Q: What does GGA-PBE give for lead sulfate [Cmcm, no. 63]?
A: The E_form is -1.41 eV atom⁻¹.
In the lab, PbSO4 (II) shows a formation enthalpy of -219.5 kcal/mol, or -1.5864 eV/atom (298 K).

Q: What does r2SCAN+rVV10 give for Rb9I7 [Immm, no. 71]?
A: The crystal density is 3.14 g/cc and the cohesive energy Ec is 2.55 eV atom⁻¹.